Crystal, Symmetry, Case, Functional, Result, measured
Zn2TiO4, "Imma, #74", start: r²SCAN, G₀W₀@r2SCAN, least direct gap by G0W0 from r2SCAN 3.82 eV; excess of the least direct gap over the band gap by G0W0 from r2SCAN 0.23 eV, "Zn2TiO4 (cubic inverse spinel, Fd-3m): optical gap 3.44 eV (direct Tauc plot, phase assigned within multiphase powder, diffuse reflectance Tauc plot)"
MgIrB(10-10), "P6222, #180", -, r²SCAN, adsorption energy of CO by r2SCAN -2.261 eV, -
Cu2PdGa, "P4/mmm, #123", -, r2SCAN+rVV10, density 9.80 g/cm³; energy above competing phases 41 meV/atom; cohesive energy 4.23 eV/atom; states at Fermi level 0.43 per eV per atom, -
Re2Fe7, "P-3m1, #164", -, r²SCAN, bulk modulus 220 GPa, -
(N3S4)(NO3), "P21/c, #14", (11-2) slab, r2SCAN+rVV10, surface energy 0.20 J/m², -
orthorhombic CaTiO3, "Pnma, #62", H in an interstitial position, "derived from the study of a defect (r2SCAN, against HSE06's band edges), and from the study of self-trapping (r2SCAN, with the carrier's self-interaction removed)", cost of replacing a hole by a proton -1.28 eV, -
wurtzite-stannite Cu2CdSiS4, -, neutral Cu monovacancy, r²SCAN, change of the net moment by a vacancy 0.00 μB, -
CeZn2Al2(110), "I4/mmm, #139", -, r²SCAN, surface energy 1.44 J/m², -
Y2ScIn, "P21/m, #11", -, r²SCAN, formation energy -0.33 eV per atom, -
Co3Ge2(01-12), "R-3m, #166", -, r²SCAN, work function 4.63 eV, -
KNa2Bi, "Fm-3m, #225", -, r²SCAN, bulk modulus 19 GPa, -
La3BiO6, P21/m, -, r²SCAN, net magnetic moment 0.00 μB per atom, -